First-principles data

Compound	Symmetry	Case	Theory	Product ρλ of resistivity and mean free path (constant mean free path, along a) [×10⁻¹⁶ Ω m²]	Product ρλ of resistivity and mean free path (constant mean free path, along c) [×10⁻¹⁶ Ω m²]	Product ρλ of resistivity and mean free path (constant mean free path, from the conductivity's mean over directions) [×10⁻¹⁶ Ω m²]
HfPdGa	P-62c	r2SCAN structure	DFT-PBEsol	104	17.4	39.1